Simulation summary

formula  symmetry  case  theory  remark  result
Y6Cu16Al7  Fm-3m  H interstitial  DFT (r2SCAN)  -  H–host binding energy for a single guest atom 1.25 eV; effective volume of one added hydrogen atom -2.8 Å³; change in total magnetization of the cell upon insertion of one H atom 0.00 μ_B
Ni4Ga5Sb  P3m1  -  DFT (r2SCAN)  -  theoretical density 8.15 g/cm³; ΔE vs. competing phases 67 meV/atom; atomization energy per atom 3.86 eV/atom; electronic density of states at the Fermi level N(EF) 0.23 per eV per atom
GeI2  Pmmn  (011) surface  r2SCAN+D4  perhaps lowered by a distortion  E_surf 0.10 J m-2
NaBaSb  P-62m  -  hybrid DFT (HSE06)  -  theoretical band gap 1.37 eV